DFT results

1. face-centered cubic Pt(100)/tetragonal Sr₃Ti₂O₇(001) Schottky contact: r2SCAN+rVV10 with HSE06 band edges (remark: this method failed a lab check: a barrier's change between two metals on one substrate) φBn 0.599 eV, φBp 2.85 eV
2. Pnma Co2Si(001) on P63mc AlN(11-20): r2SCAN+rVV10 d_min (film–substrate) 1.82 Å, interfacial dipole 0.690 eV
3. Pb(111) bonded to Ca-terminated orthorhombic perovskite-structured CaSnO₃(010): r2SCAN+rVV10 (remark: this method failed a lab check: a work of adhesion's change between two substrates) ideal work of separation 0.580 J m⁻², effective work of adhesion min(W_sep, 2γ_metal) 0.578 J m⁻², wetting angle 76.1 °
4. face-centered cubic Pt(100)/cubic ZnTe(100) junction: r2SCAN+rVV10 (remark: this method failed a lab check: work of separation) ideal work of separation 2.71 J m⁻²
5. α-Co₂Si(100)/cubic BeS(110) Schottky contact: r2SCAN+rVV10 with HSE06 band edges (remark: this method failed a lab check: a barrier's change between two metals on one substrate) φBn 1.86 eV, φBp 2.22 eV
6. MgPt on amorphous ZrO2: DFT-r2SCAN (remark: a learned potential made the glass) metal work function after separation from the dielectric 3.54 eV, rigid work of separation 2.13 J m⁻²
7. tetragonal Ir₂TiMg₂ (#139): DFT-r2SCAN magnetization M 0.00 μ_B/atom
8. trigonal SiO₂(101̄0)/monoclinic BiVO₄(010) heterojunction: r2SCAN+rVV10 with HSE06 band edges valence band step from BiVO₄ to SiO₂ -1.48 eV, conduction band step from BiVO₄ to SiO₂ 3.24 eV
9. B2 PrCd(110)/α-CaF₂(110) Schottky contact: r2SCAN+rVV10 with HSE06 band edges (remark: this method failed a lab check: a barrier's change between two metals on one substrate; 4f levels left out) φBn 1.91 eV, φBp 7.58 eV
10. amorphous Al0.9Si0.1O0.34N0.8 on 4H-SiC: r2SCAN with hybrid band edges (remark: a learned potential made the glass; this method failed a lab check: barrier for electrons) conduction band offset (CBO, Al₀.₉Si₀.₁O₀.₃₄N₀.₈ minus 4H-SiC) 0.412 eV
11. cubic InAs(110)/rhombohedral RbTmO₂(101̄4) heterojunction: r2SCAN+rVV10 with HSE06 band edges (remark: 4f levels left out) valence band step from RbTmO₂ to InAs 1.66 eV, conduction band step from RbTmO₂ to InAs -3.17 eV
12. t-ZrO₂(001)/orthorhombic perovskite BaTiO₃(100) junction: r2SCAN+rVV10 ideal work of separation 1.52 J m⁻², d_min (film–substrate) 1.92 Å, interfacial dipole 0.492 eV
13. a-Al₂O₃ covered by Pt₃Ni: DFT-r2SCAN (remark: a learned potential made the glass) metal work function after separation from the dielectric 5.27 eV, rigid work of separation 1.39 J m⁻²
14. cubic CdF₂(111)/tetragonal Ba₂TiSi₂O₈(100) junction: r2SCAN+rVV10 ideal work of separation 0.966 J m⁻², d_min (film–substrate) 1.99 Å, interfacial dipole 0.919 eV
15. LiZr3O (Pm-3m): DFT-r2SCAN crystallographic density Dx 5.56 g/cm^3, atomization energy per atom 5.26 eV atom⁻¹, electronic density of states at the Fermi level N(EF) 0.546 per eV per atom
16. rhombohedral InF₃(0001)/hexagonal MoTe₂(0001) heterojunction: r2SCAN+rVV10 with HSE06 band edges valence band step from MoTe₂ to InF₃ -4.33 eV, conduction band step from MoTe₂ to InF₃ 0.903 eV
17. cubic TlS (#225): DFT-r2SCAN enthalpy of formation -0.28 eV atom⁻¹ [expt.: TlS (I4/mcm): formation enthalpy = -52.72 kJ/mol (298 K)]
18. rhombohedral CdCl₂(0001)/hexagonal WS₂(0001) heterojunction: r2SCAN+rVV10 with HSE06 band edges valence band step from WS₂ to CdCl₂ -3.39 eV, conduction band step from WS₂ to CdCl₂ -0.0285 eV
19. cubic LiBr(100)/hexagonal TlInS₂(101̄0) junction, coincidence cell 2: r2SCAN+rVV10 ideal work of separation 0.270 J m⁻², d_min (film–substrate) 2.56 Å, interfacial dipole 0.996 eV
20. Y₃Ge₅/ZnSe(001) Schottky junction: r2SCAN with HSE06 band edges (remark: this method failed a lab check: a barrier's change between two contacts on one III–V crystal; this method failed a lab check: a barrier's change between two nitrides or other such compounds on Si or Ge) φBn 1.09 eV, φBp 1.21 eV
21. Y₃Ge₅/ZnS(001) Schottky junction: r2SCAN with HSE06 band edges (remark: this method failed a lab check: a barrier's change between two contacts on one III–V crystal; this method failed a lab check: a barrier's change between two nitrides or other such compounds on Si or Ge) φBn 0.643 eV, φBp 2.72 eV
22. P6/mmm YGa2(10-11) on Amm2 KNbO3(010): r2SCAN+rVV10 d_min (film–substrate) 2.13 Å, interfacial dipole 0.0335 eV
23. M-LiTa₃O₈(010)/tetragonal Sr₄As₂O(001) heterojunction: r2SCAN+rVV10 with HSE06 band edges valence band step from Sr₄As₂O to LiTa₃O₈ -3.62 eV, conduction band step from Sr₄As₂O to LiTa₃O₈ -0.463 eV
24. R-3m RbSmO2(10-14) on P-4m2 Ga2AsP(112) [zincblende (110)]: r2SCAN+rVV10 ideal work of separation 0.668 J m⁻², d_min (film–substrate) 1.90 Å, interfacial dipole -2.94 eV